tetragonal SrAgCuGe2 [I-4m2, no. 119] was studied in DFT (r2SCAN), where its intrinsic resistivity at 300 K equals 12.7 micro-ohm cm.